Calculated properties

Task: estimate the r2SCAN+rVV10 result for the etch step PF3(g) → F (on 2 Hf) + PF2 (on 1 Hf and 1 O), with the surface's Hf-O parted (PF3 breaking its P-F bond) on clean monoclinic HfO2(001) surface (1.06 nm² surface cell) (remark: the surface is metastable, as it has a lower form).
Answer: F-P distance at the transition state (a bond that the reaction breaks) 1.86 Å and lower bound on the transition state's imaginary frequency 71 cm-1